First-principles data

1. CH2CCH2 adsorbate on Ir(111): detailed balance with unit sticking on r2SCAN+rVV10//rev-vdW-DF2 (remark: the same calculation in rev-vdW-DF2 missed its lab check on binding energies) log10 of the desorption rate constant in s⁻¹ at 200 °C -13.5, log10 of the desorption rate constant in s⁻¹ at 300 °C -8.1, log10 of the desorption rate constant in s⁻¹ at 400 °C -4.3
2. CH3N(CH3)CH2CHN(CH2)CH3(ads) on NiSi2(111) with Si termination: optB88-vdW//rev-vdW-DF2 (remark: the same calculation in rev-vdW-DF2 missed its lab check) formation energy taking CH4(g), NH3(g) and H2(g) as reference states 5.08 eV
3. the gas-phase dissociative electron attachment e⁻ + Ti(NMe2)(OH) → Ti(OH) + NMe2⁻: CCSD(T)//ωB97X-D3(BJ) (remark: not checked against measurements; a ground state's spin is unsure) thermochemical threshold at 0 K 3.39 eV
4. gas-phase reaction HfCl4 + cyclo[CH2SiH2CH2SiH2] → Hf(CH2SiH2CH2SiH2Cl)Cl3, second reactant: a molecular model of a carbosilane ring of two Si; surface modeled: a low-k organosilicate: PW6B95-D3(BJ)//ωB97X-D3(BJ) (remark: not checked against measurements; another of the model's groups binds in the highest saddle, which may lie too low) Δ‡H at 298 K (singlet PES, referenced to separated reactants) 82.4 kJ/mol
5. YAG (yttrium aluminium garnet), P substitutional on O (P_O): DD-RSH-CAM (remark: an unsure finite-size correction; the host's gap may be too wide; this method missed its lab check) (5+/3+) charge transition level above the VBM 3.86 eV, (5+/3+) charge transition level below the CBM 4.23 eV
6. Cu substituting for Zr in free-standing monolayer 1T-ZrS2: rev-vdW-DF2 (remark: such values missed their lab check) (2+/+) charge transition level above the VBM -0.47 eV, (2+/+) charge transition level below the CBM 1.61 eV, absolute (+2/+1) transition level (vacuum level = 0) -7.06 eV, (+/0) charge transition level above the VBM 0.46 eV, (+/0) charge transition level below the CBM 0.68 eV, absolute (+1/0) transition level (vacuum level = 0) -6.14 eV
7. elemental silicon, Fe-H pair (Fe_i–H_i), net magnetization 2 μB (q = +1), 3 μB (q = 0), metastable geometry for q = +1: HISS (remark: such barriers missed their lab check, and real ones can be far lower) Marcus electron-capture barrier, q = +1 1.85 eV, hole capture barrier E_b (classical, CCD, initial charge state q = 0) 0.25 eV, Marcus hole-capture barrier, q = 0 0.15 eV
8. amorphous phase of In-Ga-Zn-O with 3:2:1 cation stoichiometry, In atom (neighbours O at 2.10, 2.11, 2.13, 2.19, 2.25 and 2.29 Å; nearest metal Ga at 3.07 Å; 4.93 Å from the defect) at an O vacancy (charge +1; the missing O was bonded to 1 In, 1 Ga and 1 Zn; nearest metals Ga at 1.9 Å, Zn at 2.5 Å, In at 2.6 Å, In at 3.1 Å and Ga at 3.4 Å): LAK on r2SCAN geometries (remark: a learned potential made the glass; it may ionize in a larger cell; this form is never the stable one in HSE06) atomic s spin population ρ_s in the PAW sphere 0.002 electrons, p component of the local spin magnetization in the PAW sphere 0.001 electrons, d-projected spin population within the atomic PAW sphere 0.000 electrons
9. amorphous phase of In-Ga-Zn-O with 2:2:1 cation stoichiometry, Ga atom (bonded to 4 O; 2.80 Å from the defect) at interstitial H (charge -1; as a hydroxyl; nearest metals In at 2.6 Å, In at 2.6 Å, In at 2.7 Å, Ga at 2.8 Å and In at 2.8 Å): r²SCAN (remark: such values missed their lab check; a learned potential made the glass; it may ionize in a larger cell; metals trap two of the electrons, and in HSE06 such forms are almost never as stable as charge +1) ⁷¹Ga NMR quadrupolar coupling parameter C_Q -14.2 MHz, η_Q 0.66
10. hydrogenated amorphous silicon nitride (SiN:H) with 20% H (modelled as Si44N62H26), reaction Si-H + H2 → Si-H + H2 of one molecule with one Si-H bond, at one 1.47 Å bond picked as typical, with the attacked Si bonded to 1 H and 3 N, and the leaving H to 1 Si: r2SCAN+rVV10 (remark: barely checked against measurements; the glass is a bond-switching model; other bonds change too; probably about 0.2 eV too low, to judge by coupled cluster on molecules) E_TS (vs. free gas + empty glass) 2.62 eV, ΔE‡ relative to the molecule's lowest minimum beside the bond 2.66 eV
11. reaction ZnCl2(NH3)⁺(g) → ZnCl(NH3)(g) + Cl⁺(g): ωB97M-V//ωB97X-D3(BJ) (remark: not checked against measurements) reaction energy for dissociation at 0 K 7.73 eV
12. amorphous InGaZnO4 of low density (5.24 g/cm³), Ga atom (bonded to 4 O at 1.81 to 1.85 Å) (the lower in coupling of 2 such), defect-free, quenched sample 8: LAK on r2SCAN geometries (remark: such values missed their lab check; a learned potential made the glass) ⁷¹Ga NMR quadrupolar coupling parameter C_Q -7.6 MHz